Calculated properties

He bound to a monovacancy in cubic Co in #225 (FM, vacancy-trapped He coordinated by 12 Co, relative to He gas, vacancy formation counted) was studied in PBEsol on rescaled RPBE geometries (remark: not checked against measurements), where its solution energy without ZPE correction equals 4.03 eV and its ZPE-corrected solution energy (ZPE from RPBE) equals 4.10 eV.
Mg on the B site (Mg_B) in h-BN in #194 (at the measured lattice, charge +1, spin 1, about C3v symmetry, nucleus: Mg with 4 N at 1.99 to 2.11 Å, part of the defect, 1.99 Å from the atom with the most spin) was studied in HSE06 (remark: the isotropic part lacks core polarization), where its isotropic part of the ²⁵Mg hyperfine tensor equals 7.75 MHz and its axial component b of the ²⁵Mg hyperfine tensor (A_∥ = A_iso + 2b) equals 0.15 MHz.
The band of the antisymmetric Si-C stretch of CH3 bonded to Si (mixed with the rock of CH3 bonded to Si; motion of the slab's own bonds; 2 modes per cell) at the reacting site after the step O-H* + SiMe3Cl → O-SiMe3* + HCl on amorphous SiO2 with 4.1 OH/nm² (1.5 nm² surface cell) was studied in PBEsol (remark: not checked against measurements; one small patch, and a learned potential made the glass; the product may have lower forms; less sure, as it couples to atoms that were held; rough, from few k-points), where its in-plane infrared intensity I_x + I_y per cell equals 29 km/mol.
The band of the umbrella of SiH3 bonded to O (mixed with the antisymmetric deformation of SiH3 bonded to O; one mode per cell) at the reacting site after the step O-H* + SiH3(NiPr2) → O-SiH3* + HNiPr2 on amorphous InGaZnO4 with 6.9 OH/nm² (1.2 nm² surface cell) was studied in PBEsol (remark: such values missed their lab check in r2SCAN+rVV10; one small patch, and a learned potential made the glass; the product may have lower forms), where its ν̃_harm equals 926 cm⁻¹.
a ferroelectric o-phase (Pca21) Hf0.5Zr0.5O2 (001) layer between two grounded N-terminated TiN (111) contacts (thickness 8 cation planes, ordered alloy, NaCl-type TiN strained to the film, abrupt single-domain model, cubic fluorite as the polarization reference, top interface with 1/2 additional H per outermost cation, polarization down (away from the top)) was studied in r2SCAN+rVV10 (remark: the same calculation in HSE06 missed its lab check; an electrode reconstructed), where its conduction-band offset from the electrode Fermi level (P away from the interface) equals 2.03 eV, its E_C − E_F at the interface that the polarisation points towards equals 4.32 eV, its Schottky barrier for holes Φ_Bp (P away from the contact) equals 2.64 eV and its hole Schottky barrier height with polarization pointing toward the interface equals 0.35 eV.
an isolated Fe adatom on a 1T-HfS2 monolayer was studied in PBEsol (remark: the same calculation in r2SCAN+rVV10 missed its lab check on barriers), where its activation energy for adatom hopping along the easiest direction equals 1.420 eV.
Within transition-state theory on RPBE with r2SCAN+rVV10's prefactor, a magnesium adatom on rhenium (0001) (remark: the same calculation in r2SCAN+rVV10 missed its lab check on barriers) is found to have a jump rate per path along the easiest diffusion direction at 25 °C of 6.9e+10 s⁻¹.
A Zr atom (bonded to 7 O at 1.97 to 2.55 Å; 2.8 Å from the defect's centre; 2.9 Å into the amorphous ZrO2 from the interface) at interstitial H (charge +1; 4.6 Å into the amorphous ZrO2 from the interface) in a stack of amorphous ZrO2/amorphous SiO2 heterostructure was studied in HSE06 (remark: one small model of the interface), where its ground-state intrinsic atomic orbital (IAO) charge on the zirconium atom equals 1.57 e.
Within r2SCAN, GaP (F-43m) with a substitutional magnesium concentration of 1.5×10²¹ cm⁻³ (6.25% of the gallium sublattice) (neutral dopants arranged periodically, fixed undoped r2SCAN cell, without spin-orbit interaction) (remark: the same calculation in HSE06 missed its lab check) is found to have a calculated dopant-induced band-gap change ΔE_g between host-derived band edges of 0.012 eV.
gaseous HfCl4(CO) (name: carbonyltetrachlorohafnium) was studied in G0W0@ωB97X-D3(BJ)//ωB97X-D3(BJ) (remark: not checked against measurements), where its ionisation energy of occupied level 7, counted from the highest, degenerate levels grouped equals 14.0 eV, its ionisation energy of occupied level 8, counted from the highest, degenerate levels grouped equals 16.6 eV, its ionisation energy of occupied level 9, counted from the highest, degenerate levels grouped equals 18.1 eV, its ionisation energy of occupied level 10, counted from the highest, degenerate levels grouped equals 20.9 eV, its ionisation energy of occupied level 11, counted from the highest, degenerate levels grouped equals 24.8 eV and its ionisation energy of occupied level 12, counted from the highest, degenerate levels grouped equals 37.2 eV.
Within PBEsol ΔSCF on HSE06 geometries, an O atom (bonded to 1 Al at 1.81 Å, 1 Ga at 1.92 Å and 2 Zn at 1.96 to 2.26 Å; 2.8 Å from the defect's centre; 0.3 Å into the amorphous Al2O3 from the interface) at an O vacancy with added N (charge -1; 0.9 Å into the amorphous InGaZn4O7 from the interface) in a stack of amorphous Al2O3/amorphous InGaZn4O7 heterostructure (remark: atoms' shifts narrowly missed their lab check; one small model of the interface) is found to have a ΔBE(O 1s) vs. the interior mean of defect-free amorphous Al2O3 of -0.48 eV, an initial-state term of the O 1s XPS chemical shift, measured from the mean peak position within the amorphous Al2O3 layer of the model without the defect of 0.25 eV and a final-state contribution to the O 1s core-level shift relative to the mean line inside defect-free amorphous Al2O3 of -0.73 eV.
The band of the Si-O stretch of OH bonded to Si (mixed with the bend of OH bonded to Si; motion of the slab's own bonds; the higher in wavenumber of 2 such; one mode per cell) at the reacting site before the step O-H* + Hf(NMe2)4 → O-Hf(NMe2)3* + HNMe2 on Si0.5Ge0.5(100), with OH on each dimer's Si and H on its Ge, on alternate sides of the row (1.2 nm² surface cell) was studied in PBEsol (remark: not checked against measurements; one random arrangement of the alloy), where its infrared band strength per cell for out-of-plane polarisation equals 0.0 km/mol.
An In atom (bonded to 6 O at 2.16 to 2.28 Å) in amorphous In-Ga-Zn-O (In:Ga:Zn = 10:1:1) (melt-quench model no. 7, without defects) was studied in HSE06 on r2SCAN geometries (remark: such values missed their lab check, which had only other elements; a learned potential made the glass), where its quadrupole coupling constant C_Q of ¹¹⁵In equals -138 MHz.
Within harmonic transition-state theory on optB88-vdW//rev-vdW-DF2, the splitting of surface-bound SiH2I2 into surface-bound SiH2I and I on the Ni/Si-terminated (111) face of NiSi already carrying 8.6 CO adsorbates per square nanometer (supercell area of 1.16 nm²) (remark: the same calculation in rev-vdW-DF2 missed its lab check on clean surfaces' barriers; the surface itself rearranges; the layer rearranges into a higher form than its reference, and a lower one may exist) is found to have a log10(k_rev/s⁻¹) at 300 °C, per site at unit coverages of -8.0.
A Zn atom (bonded to 4 O; 3.08 Å from the defect) at interstitial H (charge -1; as a hydroxyl; nearest metals Zn at 2.3 Å, Zn at 2.4 Å, Ga at 2.6 Å, Zn at 2.6 Å and In at 3.0 Å) in amorphous In-Ga-Zn-O (In:Ga:Zn = 1:3:6) was studied in r2SCAN (remark: such values missed their lab check; a learned potential made the glass; metals trap two of the electrons, and in HSE06 such forms are almost never as stable as charge +1; includes a lasting rearrangement of the glass), where its QCC C_Q for Zn-67 equals 16.5 MHz and its η (EFG) equals 0.88.
The reaction In-O + NH3 → In-NH2 + H-O of one molecule with one In-O bond in a-In2O3 (one representative scissile bond (2.24 Å), attacked In centre bound to 6 O, leaving-group O bound to 4 In at 99°, 100° and 103° to the scissile bond) was studied in transition-state theory on r2SCAN+rVV10 (remark: not checked against measurements; a learned potential made the glass; other bonds change too; the search is unsure in glasses with a metal; rough, as the saddle's unstable mode wasn't resolved; the attacked bond doesn't fully break; includes a lasting rearrangement of the glass; no tunnelling or back reaction), where its log₁₀ k_eff (effective rate per bond in s⁻¹, equilibrium with 1 bar gas, 400 °C) equals -17.3 and its log₁₀ k_eff (effective rate per bond in s⁻¹, equilibrium with 1 bar gas, 900 °C) equals -8.0.
Within r2SCAN, an O atom (bonded to 2 In, 1 Ga and 1 Zn; to 2 In and 1 Zn without the defect; 3.63 Å from the defect) at interstitial H (charge +1; as a hydroxyl; nearest metals Ga at 2.5 Å, Zn at 2.6 Å, Zn at 2.8 Å, In at 2.9 Å and In at 2.9 Å) in amorphous In-Ga-Zn-O (In:Ga:Zn = 2:3:1) (remark: such values missed their lab check; a learned potential made the glass; the sign means little, as η is near 1) is found to have a C_Q(¹⁷O) of -1.31 MHz and a η (EFG) of 0.90.
Vanadium (V, which isn't a vacancy) on Si's site next to interstitial H in 4H-SiC in P63mc (on the quasi-cubic site of Si, net spin 0 μB at charge +2 and 1 μB at charge +1) was studied in HSE06 (remark: such energies were too low in their lab check), where its vertical optical emission energy, conduction band to defect, charge +2 before capture equals 2.02 eV, its vertical optical ionization energy, electron to the conduction band, initial charge state +1 equals 3.00 eV, its vertical optical emission energy, defect to valence band, charge +1 before capture equals 0.14 eV and its Franck-Condon photoionization energy for hole release from charge +2 equals 1.12 eV.
Within HSE06, Ga on Hf's site next to interstitial H in HfZrO4 in Pc (polar orthorhombic phase, Hf and Zr in alternate (001) planes, charge -1, spin 1/2, about C1 symmetry, nucleus: O with 1 Ga at 1.87 Å, 1 Hf at 2.08 Å and 1 Zr at 2.13 Å, 1.87 Å from the atom with the most spin) (remark: this charge is never the stable one) is found to have a ¹⁷O A_iso of -57.7 MHz, a ¹⁷O anisotropic hfi parameter (A∥ − a)/2 of -8.86 MHz, a ¹⁷O quadrupole coupling constant of -3.31 MHz, a quadrupole asymmetry parameter of 0.68, a net unpaired spin inside the atomic Voronoi polyhedron of 0.056 electrons and a N_s↑ − N_s↓ in the atom's PAW sphere of 0.007 electrons.
gaseous VCl3(NEt2) (name: trichloro(diethylamido)vanadium) was studied in ωB97X-D3(BJ), where its zero-point vibrational energy (ZPVE) equals 3.940 eV.
Hg on the Sn site (Hg_Sn) in rutile SnO2 (charge 0, spin 1, about D2h symmetry, nucleus: Sn with 6 O at 2.04 to 2.07 Å, 3.75 Å from the atom with the most spin, mean of 4 alike) was studied in r2SCAN on HSE06 geometries (remark: the isotropic part lacks core polarization), where its ¹¹⁹Sn isotropic hyperfine parameter equals 27.7 MHz and its anisotropic part (A∥ − a)/2 of the ¹¹⁹Sn hyperfine interaction equals -2.15 MHz.
Within PBEsol on r2SCAN geometries, Li_i diffusion in hexagonal HfB2 in #191 (remark: not checked against measurements; may not be converged with the cell's size) is found to have a solution energy at the highest saddle point, relative to bulk Li of 7.35 eV.
water attack on cluster-modeled SiGe (Si(GeH3)(SiH3)(OH)-GeH3) with Si-Ge bond rupture in aqueous solution (microsolvated by 3 additional waters, in pure water, direct adduct-free channel) was studied in r2SCAN-D4/SMD//B3LYP-D4 (remark: this method missed its lab check), where its reactant-complex free energy at 25 °C, referenced to the free reactants equals 10.0 kJ/mol, its Gibbs energy of the first transition state relative to the separated reactants (Si-O forms, Si-Ge breaks and 2 H transfers, 25 °C) equals 77.3 kJ/mol, its ΔG(separated reactants → intermediate) at 25 °C, with the bond cleaved and a new substituent on the central atom equals 62.3 kJ/mol, its free energy of the second transition state (2 hydrogen transfers) with respect to the isolated reactants at 25 °C equals 56.2 kJ/mol and its Gibbs free energy change from the separated reactants to the product complex at 25 °C equals -55.7 kJ/mol.
Substitutional B complexed with substitutional S (B_Ge–S_Ge) in diamond-cubic Ge (at the measured lattice, charge 0, spin 1/2, about Cs symmetry, nucleus: Ge with 4 Ge at 2.44 to 2.45 Å, 6.1 Å from the atom with the most spin) was studied in HSE06, where its net unpaired spin inside the atomic Voronoi polyhedron equals 0.025 electrons, its N_s↑ − N_s↓ in the atom's PAW sphere equals 0.003 electrons, its net p-electron spin within the atom's projector augmented-wave sphere equals 0.012 electrons and its integrated d spin density inside the atomic PAW sphere equals 0.001 electrons.